DFT results

PdSrS (space group I41md) | PBEsol | ΔE_f -1.26 eV atom⁻¹